{"formula": "In-Ga-O in the amorphous phase (In:Ga at. ratio 1:5)", "case": "H atom (of a hydroxyl; nearest O at 1.027 and 1.52 Å; its O has Ga at 1.84 Å (which has 4 O), Ga at 1.89 Å (5 O)) at interstitial H (charge +1; as a hydroxyl; nearest metals Ga at 2.3 Å, Ga at 2.5 Å, In at 2.8 Å, Ga at 2.8 Å and In at 3.3 Å)", "xc": "LAK on r²SCAN geometries", "remark": "such values missed their lab check, which had only other elements; a learned potential made the glass; includes a lasting rearrangement of the glass", "²H quadrupole coupling C_Q (eQV_zz/h) [MHz]": 0.136, "η_Q": 0.21}
{"formula": "amorphous InGaZnO4", "case": "H atom (neighbours In at 1.74 Å (which has 4 O), In at 1.93 Å (4 O); nearest O at 2.26 and 2.33 Å) at an O vacancy holding one H (charge -1; as H on metal; the missing O was bonded to 3 In; nearest metals In at 1.7 Å, In at 1.8 Å, In at 2.2 Å, Zn at 3.1 Å and In at 3.2 Å)", "xc": "HSE06 on r²SCAN geometries", "remark": "such values missed their lab check, which had only other elements; a learned potential made the glass; it may ionize in a larger cell; metals trap two of the electrons, and in HSE06 such forms are almost never as stable as charge +1", "²H quadrupole coupling C_Q (eQV_zz/h) [MHz]": 0.082, "η_Q": 0.10}